Task: estimate the DFT-LDA result for 2L InSe (parallel, AbbA BccB → AbbA CaaC midpoint) (under a vertical pressure of 1 GPa, sites lettered from the bottom, anions in capitals) (remark: not checked against measurements).
Answer: energy (enthalpy) relative to AbbA BccB stacking 33.91 meV per unit cell and vdW gap d_vdW (atomic plane to atomic plane) 2.864 Å